wurtzite GaN (P63mc), Li on Ga's site next to Mn on Ga's site, charge +1, spin 1/2, about Cs symmetry, nucleus: N with 3 Ga at 1.94 Å, 5.13 Å from the atom with the most spin | r2SCAN on HSE06 geometries (remark: the ground state is unsure; may not be the lowest state of this charge; may be spin-contaminated) | e²Qq/h (¹⁴N): 3.77 MHz | spin-up minus spin-down electron count in the atom's Voronoi cell: -0.715 electrons
amorphous oxide of Ga and Zn in the atomic ratio 5:1, Ga atom (bonded to 5 O; to 4 O without the defect; 2.42 Å from the defect) at interstitial H (charge -1; as a hydroxyl; nearest metals Ga at 2.3 Å, Ga at 2.4 Å, Ga at 2.4 Å, Zn at 2.7 Å and Ga at 3.1 Å) | r²SCAN (remark: not checked against measurements; a learned potential made the glass; metals trap two of the electrons; includes a lasting rearrangement of the glass; without the cell's charged background, about 0.2 eV higher per unit of positive charge; with the core hole its sign may differ) | initial-state Ga 1s binding energy relative to the average for gallium in the defect-free film: 0.09 eV | defect-induced initial-state shift in the Ga 1s binding energy of the same atom: -0.12 eV
polar orthorhombic (Pca21) HfO2 with Eu on 18.8% of the cation sites and compensating vacancies on 4.69% of the O sites, stress-free, one quasi-random Hf26Eu6O61 cell, single domain, axis 1 the long one and 3 along the polarization as counted from fluorite | r2SCAN+rVV10 (remark: not checked against measurements; the polar phase is strongly distorted; a more distorted form of the stress-free polar phase is lower; functionals disagree widely) | stress-form piezoelectric constant (e33): -1.41 C/m2
wurtzite ZnO (P63mc), Cu on Zn's site next to S on O's site, charge +2, spin 1/2, about C1 symmetry, nucleus: Cu with 2 O at 1.82 Å, 1 S at 2.18 Å and 2 Zn at 2.59 to 2.72 Å, part of the defect and with the most spin | r2SCAN on HSE06 geometries | spin-up minus spin-down electron count in the atom's Voronoi cell: 0.454 electrons
antipolar orthorhombic (Pbca) ZrO2 with S on 6.25% of the anion sites, stress-free, Zr32O60S4 cell | LDA (remark: not checked against measurements) | theoretical E_gap (counting any defect levels): 2.23 eV
a-SiO2 carrying 2.1 trimethylsilyloxy groups and 2.1 OH per square nanometre, C atom (in C3H6O2; bonded to 3 H and C) of reacted EtCOOH (turned into C4H9O2 (with CH3 from the slab, on Si)), coverage 0.69 per nm² | r2SCAN+rVV10 (remark: one small patch, and a learned potential made the glass; the surface is metastable, as it has a lower form; other products may be lower) | C–H bond length: 1.09 Å | carbon–carbon bond length: 1.52 Å | Δz above the uppermost heavy atom of the adsorbate-free surface: 1.4 Å
HfZrO4 (Pc, no. 7), substitutional Mg on the Hf site adjacent to substitutional Sr on the Hf site, polar orthorhombic phase, Hf and Zr in alternate (001) planes, charge 0 | r²SCAN | Q_O (Bader, single atom at r = 4.3 Å from the defect centre): -1.33 e
amorphous SiO2 on an amorphous InGaZnO4 substrate, added C atom (bonded to 2 O at 1.25 to 1.27 Å and 1 In at 2.23 Å; 4.1 Å into the amorphous InGaZnO4 from the interface) at C on O's site with added H (charge +5; 5.2 Å into the amorphous InGaZnO4 from the interface) in a stack | HSE06 (remark: one small model of the interface; includes a wider rearrangement of the stack; an unsure alignment; atoms move off their sites) | net charge on C from ground-state IAO population analysis: 0.36 e